Crystal	Case	Functional	Remark	Result
near-interface V_O, SiO2 on the polar faces of GaN	2.8 Å into the amorphous SiO2 from interface 2, the N face, (000-1), of GaN against SiO2, total charge 0, reaction: Si-Si + H2 → Si-H + H-Si	r²SCAN + harmonic transition-state theory	one path at one site in one model; only H's modes are counted; no tunnelling; not checked against measurements	forward-rate isotope ratio, H over D, at T = 125 °C 1.5; forward-rate isotope ratio, H over D, at T = 400 °C 1.7; factor by which the reverse reaction is faster with hydrogen than with deuterium at 125 °C 2.7; factor by which the reverse reaction is faster with hydrogen than with deuterium at 400 °C 1.9
germanium dangling bond with two Si back-bonds and one Ge back-bond near the SiO2/Si0.5Ge0.5(001) interface, Si0.5Ge0.5 relaxed	0.5 Å into the Si0.5Ge0.5 from interface 2, total charge 0, reaction: Ge• + H2O → Ge-OH + H	r²SCAN + harmonic transition-state theory	one path at one site in one model; the released atom ends up bonded, not free; only H's modes are counted; no tunnelling; not checked against measurements	forward-rate isotope ratio, H over D, at T = 125 °C 5.9; forward-rate isotope ratio, H over D, at T = 400 °C 2.9; factor by which the reverse reaction is faster with hydrogen than with deuterium at 125 °C 2.3; factor by which the reverse reaction is faster with hydrogen than with deuterium at 400 °C 1.8
near-interface O vacancy in polar-face SiO2/4H-SiC interface model 3	0.6 Å into the amorphous SiO2 from interface 1, the Si face, (0001), of 4H-SiC against SiO2, total charge 0, reaction: Si-Si + H2 → Si-H + H-Si	r²SCAN + harmonic transition-state theory	one path at one site in one model; only H's modes are counted; no tunnelling; not checked against measurements	forward-rate isotope ratio, H over D, at T = 125 °C 1.9; forward-rate isotope ratio, H over D, at T = 400 °C 2.0; factor by which the reverse reaction is faster with hydrogen than with deuterium at 125 °C 3.4; factor by which the reverse reaction is faster with hydrogen than with deuterium at 400 °C 2.2
SiO2 on Si0.75Ge0.25(110) strained to Si	Si dangling bond (backed by three Si, a centre of the Pb family) near the interface, 0.9 Å into the Si0.75Ge0.25 from interface 1, total charge 0, reaction: Si-H + HF → Si-F + H2	r²SCAN + harmonic transition-state theory	one path at one site in one model; only H's modes are counted; no tunnelling; not checked against measurements	forward-rate isotope ratio, H over D, at T = 125 °C 3.5; forward-rate isotope ratio, H over D, at T = 400 °C 2.4; factor by which the reverse reaction is faster with hydrogen than with deuterium at 125 °C 2.1; factor by which the reverse reaction is faster with hydrogen than with deuterium at 400 °C 2.1
O vacancy in the vicinity of the a-SiO2/a-HfO2 interface	2.9 Å into the amorphous HfO2 from interface 2, total charge +1, reaction: H in the O vacancy → the vacancy + H on a nearby anion	r²SCAN + harmonic transition-state theory	one path at one site in one model; only H's modes are counted, with one too many at the saddle; no tunnelling; not checked against measurements	forward-rate isotope ratio, H over D, at T = 125 °C 0.8; forward-rate isotope ratio, H over D, at T = 400 °C 0.9